Simulation summary

hybrid DFT (HSE06) run on Ti-for-Mo substitution in a freestanding 2H-phase MoTe2 monolayer (remark: the spin is unsure; such sites, shapes and spins missed their lab check) finished: net spin moment (charge +1) = 3 μB, net spin moment (charge 0) = 2 μB
hybrid DFT (HSE06) run on O vacancy decorated with H and F near the interface of amorphous HfO2 on amorphous InGaZn4O7, 0.6 Å into the amorphous InGaZn4O7 from interface 1 (remark: one site in one model) finished: net spin moment (charge state 0) = 0.00 μB
hybrid DFT (HSE06) run on interstitial H near the interface of HfO2 on In-terminated InP(001), 1.5 Å into the InP from interface 2, the lower cation-terminated (001) face of InP against HfO2, bonded to 1 P at charge +1, bonded to 1 P at charge -1 (remark: one site in one model; a charge may be bound only by the small cell) finished: net spin moment (charge state 0) = 1 μB, length of the H atom's shortest bond, to P (charge state 0) = 1.408 Å, intrinsic atomic orbital (IAO) charge of the H atom (charge state 0) = 0.01 e, largest Hirshfeld spin of one atom, on In (charge state 0) = 0.25 μB
hybrid DFT (HSE06) run on V_O with NH added, near the amorphous SiO2/amorphous InGaZnO4 interface, 3.3 Å into the amorphous InGaZnO4 from interface 1 (remark: one site in one model; the passivant doesn't stay bonded at the defect) finished: net spin moment (charge state +2) = 0.00 μB